ordered inverse spinel zinc orthotitanate, germanium at the zinc position (GeZn) (6-fold site), substitution level 1/8 | DFT (r2SCAN) | cell parameter a 6.043 Å | lattice parameter c 8.417 Å | average of the 6 shortest interatomic distances from the doping site 2.174 Å | ΔV/V (per-atom volumes) 1.887 %
triclinic C3GaGe8Sn6 in P1, large pair separation | r²SCAN-L | near-Fermi-level density of states (DOS, window half-width ≈ 0.4 eV) 0.118 states/eV per atom
tetragonal GeLa2Pt4Si3 in P-4m2, neutral lanthanum on the platinum site (LaPt) (site 1 of 3), supercell size: 30 atoms, reference: pure elements | optB88-vdW (remark: doubtful: it includes the strain energy of another functional's geometry) | formation enthalpy 2.9 eV
monoclinic IrLa4PdTe2 in P2/m, neutral carbon at an interstitial site (C_i), supercell size: 32 atoms | HSEsol | near-Fermi-level density of states (DOS, window half-width ≈ 0.4 eV) 0.456 states/eV per atom
Sc3PTe in P21/m, (010) surface, 7.8 Å film | HISS+SOC (remark: doubtful: it includes the strain energy of another functional's geometry) | surface energy σ 1.3 J m-2
monoclinic As7GaIn7Sb in Cm, zinc at the indium position (ZnIn) (site 1 of 5), substitution level 1/14 | r²SCAN+SOC (remark: doubtful: it includes the strain energy of another functional's geometry) | substitution energy 0.6 eV
monoclinic ClHORb2 in P21/m, (010)-oriented surface, 6.6 Å thin film | mTASK (remark: doubtful: the result may have an error that comes from the set-up or the analysis) | theoretical energy band gap 4.3 eV
monoclinic BrCl2LiMg in P21/m, (010)-oriented surface, 11.3 Å thin film | sX-LDA | theoretical energy band gap 5.4 eV
HP3-silicon disulfide | DD-r²SCANH | theoretical largest E_g near the Fermi energy 4.828 eV | theoretical HOMO-LUMO energy gap ΔE_HL 4.828 eV
cubic LaPdRuY in F-43m | PBEsol+DMFT | highest long-lived on-site d-electron moment in the paramagnetic (PM) phase 0.066 μB | largest instantaneous d-electron local moment 1.477 μB | quasiparticle mass enhancement factor m*/m_b 1.084
monoclinic Br5ClPtRa in Cm | hybrid DFT (HSE06) | average distance between each Cl atom and its closest neighbour 2.335 Å | average distance between each Br atom and its closest neighbour 2.473 Å
monoclinic C4HfW2Zr in C2/m, (010)-oriented surface, 4.7 Å thin film | hybrid DFT (HSE06) | work function 4.0 eV